Computed values

Pd2 Si1 in Fm-3m; MACE-MPA-0 (machine-learned potential); formation energy -0.6 eV per atom; vs lab value: Pd2 Si1 (P-62m): formation enthalpy -240.2 kJ/mol, or -0.8297 eV/atom